Computed values

Q: What does DFT (r2SCAN) give for Sr2Mg2SiGe [P4mm]?
A: The lattice constant a is 4.544 Å and the lattice constant c is 7.551 Å.

Task: estimate the hybrid DFT (HSE06) result for a neutral vacant Sn site (site 1 of 2) in MgIn$_{12}$Sn$_{3}$ [P4/mmm, #123] (32-atom cell, from the pure elements) (remark: doubtful: it includes the strain energy of another functional's geometry).
Answer: formation energy 0.11 eV

Q: What does mBEEF give for a (100) thin film of SrPtAuSn$_{2}$ (about 9 Å thick (on the ordered crystal's own axes), with Ge for the outermost Sn) (remark: doubtful)?
A: The density of states within about 0.2 eV of the Fermi level is 0.517 states/eV per atom.

Task: estimate the DFT (r2SCAN) result for Mg$_{3}$RhAg$_{2}$ [P$\bar{3}$m1, #164].
Answer: lattice constant a 4.547 Å, lattice constant c 11.21 Å, density 6.480 g/cm³, mean distance to the nearest neighbour 2.741 Å and shortest distance between two atoms 2.707 Å

Task: estimate the DFT (r2SCAN) result for a neutral vacant P site (site 1 of 6) in InGa$_{4}$AlP$_{6}$ [Pmm2, #25] (24-atom cell, from the pure elements).
Answer: formation energy 3.48 eV

Task: estimate the DFT-PBEsol result for Ge replacing Sb (site 4 of 4) in In$_{7}$GaSb$_{8}$ [P$\bar{4}$m2, #115] (6.25% Ge).
Answer: theoretical gap between filled and empty levels 0.000 eV

Q: What does hybrid DFT (HSE06) give for Tl$_{4}$SSe(010) [C2/m, #12] (4.4 Å film)?
A: The electron affinity is 2.93 eV.

Q: What does DFT-PBEsol give for a neutral vacant Sr site in SrMg$_{3}$Ag$_{2}$ [P6/mmm, #191] (36-atom cell)?
A: The density of states within about 0.4 eV of the Fermi level is 0.497 states/eV per atom.

Q: What does hybrid DFT (HSE06) give for Ca replacing Ru in orthorhombic RuB$_{2}$ (1 in 8)?
A: The density of states within about 0.4 eV of the Fermi level is 0.160 states/eV per atom.

Task: estimate the DFT (r2SCAN) result for the (10-10) surface of IrZnGa [P-62m] (20.5 Å film).
Answer: surface energy 1.50 J/m2

Task: estimate the HSEsol result for La2AgSi2 [C2/m].
Answer: density of states within about 0.4 eV of the Fermi level 0.484 states/eV per atom

Task: estimate the DFT (r2SCAN) result for Rb2AuCl [R-3m].
Answer: volume 39.0 Å³/atom

Q: What does GFN1-xTB (tight binding) give for In$_{3}$P$_{2}$As [Pmm2, #25]?
A: The shear modulus (Hill average) is 20.61 GPa, the Young's modulus (Hill average) is 55.69 GPa, the Poisson's ratio (Hill average) is 0.351, the Vickers hardness (empirical estimate) is 3.111 GPa, the longitudinal speed of sound in a polycrystal is 4.272 km/s and the transverse speed of sound in a polycrystal is 2.045 km/s.

Task: estimate the DFT (r2SCAN) result for Nb$_{2}$Pt$_{2}$Ag$_{5}$Pd$_{3}$ [Cm, #8].
Answer: bulk modulus 158 GPa

Task: estimate the HSEsol result for neutral Al on the Ta site in TaAl$_{7}$ [Fm$\bar{3}$m, #225] (64-atom cell).
Answer: density of states within about 0.4 eV of the Fermi level 0.466 states/eV per atom

Task: estimate the GW (G0W0 from r2SCAN) result for Ta$_{3}$NbO$_{10}$ [P1, #1].
Answer: theoretical widest gap near the Fermi level 4.515 eV and theoretical gap between filled and empty levels 4.515 eV